formula; case; functional; remark; Bader charge on the attacked Na atom [e]; q_Bader(leaving O) [e]; QTAIM charge of the molecule's attacking H atom [e]; Bader charge q(H) of the transferred atom [e]
Na2Si2O5 in the amorphous state; reaction Na-O + H2 → Na-H + H-O of one molecule with one Na-O bond, sodium–oxygen bond of 2.23 Å taken as representative, attacked sodium with 5 O neighbours, leaving oxygen bonded to 1 Si and 3 Na at 97°, 97° and 134° to the bond, with the molecule nearby before it reacts; r2SCAN+rVV10; a learned potential made the glass; 0.88; -1.62; 0.03; -0.05